1. SnGeS2Se2 in P2/m, sheet, 2 layers thick: PBEsol+D3(BJ) E_vac − E_VBM 5.76 eV